Computed values

amorphous InGaZnO4 generated with a cooling rate of 270 K/ps, O atom (bonded to 2 In, 1 Ga and 1 Zn; to 1 In, 1 Ga and 1 Zn without the defect; 3.91 Å from the defect) at interstitial H (charge -1; as a hydroxyl; nearest metals Ga at 2.3 Å, Ga at 2.3 Å, Zn at 2.4 Å, Zn at 2.5 Å and In at 3.2 Å) by r2SCAN meta-GGA (remark: not checked against measurements; a learned potential made the glass; metals trap two of the electrons, and in HSE06 such forms are almost never as stable as charge +1; includes a lasting rearrangement of the glass; without the cell's charged background, about 0.2 eV higher per unit of positive charge; with the core hole its sign may differ) -> O 1s BE shift (initial state only) vs. mean O BE of the defect-free film 0.02 eV, change in the atom's initial-state O 1s binding energy on introducing the defect -0.02 eV